According to r2SCAN, double perovskite Ca2MgTeO6 has a magnetic moment of 0.00 μB per atom.
At the PBE level, Nb3Pd4Sb4 (space group P-43m) shows a volume per atom of 22.2 A^3/atom.
At the PBE level, Li2Mg2Te3 (space group Immm) shows a magnetic moment of 0.00 μB per atom.
At the r2SCAN level, LiCu2AsSe4 (space group #82) shows an enthalpy of formation of -0.39 eV per atom.
At the PBE level, Gd2NiO4 (space group I4/mmm) shows a crystal density of 8.04 g/cm^3, an energy relative to the most stable decomposition products of 80 meV per atom, an E_coh of 6.15 eV per atom and an electronic density of states at the Fermi level N(EF) of 0.34 per eV per atom.
According to r2SCAN, the manganese aluminum telluride Mn2AlTe4 (space group #82) has a crystal density of 4.80 g/cm^3, an energy relative to the most stable decomposition products of 76 meV per atom, an E_coh of 3.20 eV per atom and an electronic density of states at the Fermi level N(EF) of 0.39 per eV per atom.
At the r2SCAN level, the Li-Au-Sn compound Li2AuSn (space group #216) shows a bulk modulus B of 65 GPa.
At the r2SCAN+rVV10 level, the cesium copper actinium chloride Cs2CuAcCl6 (space group #225) shows a crystal density of 4.16 g/cm^3 and an E_coh of 3.93 eV per atom.
According to r2SCAN+U, the sodium chromium vanadium fluoride NaCrVF6 (space group #149) has a crystal density of 3.73 g/cm^3.
According to HSE06, CaVSi2O6 (space group #15) has an enthalpy of formation of -2.96 eV per atom.
According to r2SCAN+rVV10, hollandite KCr4O8 has a maximum local moment m_max of 1.93 μ_B, a μ_0M_s of 0.76 T, an unsigned degree of spin polarisation at EF of 100 % and a lowest energy among non-FM spin configurations, referenced to FM of 18 meV per magnetic atom. Experimentally, it has a saturation moment per atom of 0.68 μB.
At the r2SCAN+rVV10 level, Fe3Se4Br (space group #31) shows an enthalpy of formation of -0.12 eV per atom.
At the r2SCAN+U level, LiBiFe2O6 (space group Fdd2) shows an enthalpy of formation of -1.44 eV per atom.
According to HSE06, RbCd4S4Cl (space group #156) has a theoretical smallest direct gap of 2.36 eV.
At the r2SCAN level, cobaltite (CoAsS) shows a crystal density of 6.41 g/cm^3, an energy relative to the most stable decomposition products of 6 meV per atom and an E_coh of 3.99 eV per atom. As measured, it has a density of 6.3 g/cm³ (cobaltite, specific gravity).
At the r2SCAN+U level, Cs4Mo2O7(O2) (space group P1) shows a high-frequency dielectric constant of 2.73, a min. optical phonon freq. (Γ point) of 10 cm⁻¹ and a highest zone-centre vibrational frequency including the LO shift of 949 cm⁻¹.
According to r2SCAN, EuSiF6 (space group #163) (remark: the magnetic order is undecided) has a magnetic moment of 0.88 μB per atom.
According to HSE06, the magnesium cadmium phosphide Mg2CdP2 (space group #164) has a theoretical electronic band gap of 1.32 eV.
According to r2SCAN+U, NaCo3O6 (space group Cm) has an enthalpy of formation of -1.20 eV per atom.
At the r2SCAN level, the potassium magnesium aluminum fluoride KMgAlF6 (space group #99) shows a theoretical electronic band gap of 6.94 eV.
At the DD-r2SCANH with spin-orbit coupling level, the lithium scandium bromide Li3ScBr6 (space group #5) shows an offset of the lowest direct gap above the band gap computed with DD-r²SCANH of 0.17 eV.
According to r2SCAN, the technetium cobalt ruthenium phosphide TcCo2RuP2 (space group #31) has a magnetic moment of 0.51 μB per atom.
According to r2SCAN+rVV10, ZnSiN2 (space group I-42d) has an enthalpy of formation of -1.02 eV per atom.
According to r2SCAN, Fe2CoIr (space group Fm-3m) has a crystal density of 11.86 g/cm^3, an energy relative to the most stable decomposition products of 23 meV per atom, an E_coh of 5.48 eV per atom and an electronic density of states at the Fermi level N(EF) of 0.63 per eV per atom.